First-principles data

When an adatom of N on free-standing monolayer 2H-MoTe2 is calculated with HSE (remark: the same atoms are lower as another defect; such sites, shapes and spins missed their lab check), the Δz of N above the outermost atomic plane (q = +1) is 0.02 Å, the Bader net charge on nitrogen in charge state +1 is -1.39 e, the total spin moment, charge state 0 is 1 μB, the separation between the N atom and its closest neighbour, Te, for q = 0 is 2.04 Å, the Δz of N above the outermost atomic plane (q = 0) is 0.24 Å and the Bader net charge on nitrogen in charge state 0 is -1.37 e.